Simulation summary

Q: What does r2SCAN meta-GGA give for La2AgAu (Pmn21)?
A: The EFG tensor eigenvalue Vzz for Ag is -7.80 ×10²¹ V/m² and the Ag-site field-gradient asymmetry parameter is 0.64.

Q: What does r2SCAN meta-GGA give for RuCoVMg (F-43m) (remark: metallic, and in good metals electrons carry most of the heat)?
A: The Pugh's ratio B/G is 1.73, the longitudinal sound velocity vL is 6.22 km s⁻¹, the shear wave velocity is 3.55 km s⁻¹, the average sound velocity is 3.95 km s⁻¹, the Debye temperature is 501 K and the minimum lattice thermal conductivity is 1.3 W m⁻¹ K⁻¹.

Q: What does r2SCAN+U shifted to the HSE06 gap give for CoBiLiF6 (P-31c)?
A: The absorption threshold for vertical transitions at α = 1 μm⁻¹ is 5.53 eV, the calculated E_onset − Eg is 0.51 eV, the absorption threshold for vertical transitions at α = 10 μm⁻¹ is 6.34 eV, the linear absorption coefficient (direct transitions, 589 nm) is 0.00 per μm and the η_max of an ideal 0.5 μm thick solar cell (direct transitions only) is 0.0 %.

Task: estimate the r2SCAN+rVV10 result for NaSeO2 (P2/c).
Answer: effective electron mass at 3° to the [101] direction 0.36 m0, me* along [10−1] 8.0 m0 and effective electron mass in the b direction 14 m0